Compound, System, Theory, Remark, Free energy of the pre-reaction complex with respect to the isolated reactants at 25 °C [kJ mol⁻¹], "Free-energy difference at 25 °C (first intermediate, an adduct, minus separated reactants) [kJ mol⁻¹]", "Second-intermediate free energy referenced to the free reactants (adduct, 25 °C) [kJ mol⁻¹]", "Gibbs energy of the third transition state relative to the separated reactants (H-O forms, Si-H breaks, O-O breaks and 3 H transfers, 25 °C) [kJ/mol]", ΔG of the product complex vs. separated reactants (25 °C) [kJ mol⁻¹]
Si–H bond oxidation by peracetic acid (PAA) in water for the Si(GeH3)(SiH3)(OH)-H cluster model of SiGe, "3 further explicit waters, etchant at 1 mol/L, multistep oxidation", ωB97M-V/C-PCM//B3LYP-D4, this method missed its lab check, 24.9, 84.1, 29.7, 111.7, -421.3